Sc₃Hf₂Sb₃ [#193], In at the Sb position (InSb), 1 out of 12 by GGA-PBEsol -> density of states within about 0.4 eV of the Fermi energy 0.673 states/eV per atom
Au₆Ag₅In [#71] by GGA-PBEsol -> softest optical mode frequency at q = 0 (negative if unstable) 51.31 cm-1
TaAt₄ [#12], S at the At position (SAt) (site 3 of 3), 1 out of 24 by r2SCAN+D3(BJ)-ATM -> substitution energy E_sub 0.11 eV
(100) BaBiS₂F surface [#129], film thickness 4.2 Å by vdW-DF3-opt1 -> ionization energy 5.82 eV
Be₂HgZnTe₄ [#156] by GGA-PBEsol -> bulk modulus B 51 GPa
Cu2Sb-type MnAlGe [P4/nmm], Ti substituting for Mn, 1 in 8 by DFT-LDA -> density of states within about 0.4 eV of the Fermi energy 0.415 states/eV per atom, spin polarization near the Fermi level 14.33 %, total spin moment per cell 16 μ_B, largest local magnetic moment (spin contribution) 2.568 μ_B
Co₇Pd₄Ni₅ [#25] by BLYP (remark: doubtful: it includes the strain energy of another functional's geometry) -> formation energy from the elements 0.13 eV per atom
(100) CaCo₂Si₂ surface [#139], film thickness 9.6 Å by PBEsol+DMFT -> largest long-lived d-shell local moment in the paramagnetic state 0.319 μ_B, maximum instantaneous local moment of a d shell 1.364 μ_B, quasiparticle mass renormalisation 1.358
Ag₄TaVP₂O₁₂ [#8] by GGA-PBEsol (remark: doubtful: the cell and its end members may not have kept one structure) -> mixing enthalpy with respect to C2/m Ag₂VPO₆ and C2/m Ag₂TaPO₆ 6.723 meV per atom
SnGe12Si3 [Pm], neutral Ge-on-Si antisite (site 3 of 3), 32-atom cell by GFN1-xTB (tight binding) -> computed energy gap between occupied and unoccupied states 0.096 eV
ScInW₂O₈ [#164] by HSE06 hybrid DFT -> computed largest spacing between adjacent energy levels near the Fermi level 4.861 eV, computed energy gap between occupied and unoccupied states 4.861 eV
HfNi₄Au [#216], Co at the Ni position (CoNi), 1 out of 16 by GGA-PBEsol -> substitution energy E_sub 0.48 eV